monoclinic Na2TiO3 (C2/m) by r²SCAN -> volume 11.1 Å³/atom
monoclinic PtI2 (P21/c), temperature: 300, carriers: electrons, doping: 19 by AMSET in r2SCAN with spin-orbit coupling -> S (AMSET, ne = 10¹⁹ cm⁻³, T = 300 K) -310 μV K⁻¹
KBr3 (R-3m) by r2SCAN+rVV10 -> density 3.65 g cm⁻³, signed distance to the hull of all other phases (positive above) 55 meV per atom, energy of cohesion 2.32 eV per atom
W5GaSi2 (I4/mcm) by a learned potential, Reuss's bound at 300 K, on a structure that the potential relaxed and DFT didn't -> Reuss-averaged bulk modulus BR at room temperature (ML potential) 252.3 GPa